crystal	functional	remark	breaking Si-I bond distance at the TS [Å]	imaginary frequency of the transition state (magnitude, rigid slab) [cm-1]	net charge on the adsorbate at the saddle point (Bader partitioning) [e]	ZPE correction to Ea,fwd [eV]
SiI₂N(CH₃)₂* → SiIN(CH₃)₂* + I* on Si/Ti-terminated Ti₅Si₃(0001)	rev-vdW-DF2	the program warned about an electronic state	4.14	31	-1.26	-0.02